Calculated properties

- V₃In intermetallic [Pm-3n]: HSE12s theoretical bandgap 0.00 eV; vs measured: band gap = 0 eV (A15, a metal, no gap)
- RaAlInBr6 [R3]: rev-vdW-DF2 theoretical bandgap 2.99 eV
- ScAlCO [P6₃mc], +0.8% uniaxial strain along [1-100]: mTASK theoretical bandgap 2.12 eV
- LaLuSi₂O₇ [C2], on the lattice of YLuSi2O7: sX-LDA theoretical bandgap 6.37 eV
- IrNiGe2 [Pmc21]: HSE theoretical bandgap 0.00 eV
- Cs₂H₂SSe [P1]: DD-RSH-CAM theoretical bandgap 5.62 eV
- Zr3C2 [R-3c]: GGA-PBEsol theoretical bandgap 0.00 eV
- V4GaSi [P4/mmm]: HSE theoretical bandgap 0.00 eV
- Ti₄C₃N [Pm-3m]: HISS theoretical bandgap 0.00 eV
- BaSi₂ (barium silicide) [P6/mmm]: HSE theoretical bandgap 0.00 eV; vs measured: BaSi2 (orthorhombic, BaSi2 type, Pnma): band gap = 1.3 eV (300 K, indirect; one of two listed values)
- NbW₃ intermetallic [P4/mmm]: AM05+SOC theoretical bandgap 0.00 eV
- MgSn [Pm-3m]: r2SCAN+SOC theoretical bandgap 0.00 eV